DFT results

| crystal | symmetry | method | calculated E<sub>g</sub> [eV] |
|---|---|---|---|
| Rb<sub>2</sub>LiIrH<sub>6</sub> | #164 | DFT-HSE06 | 4.74 |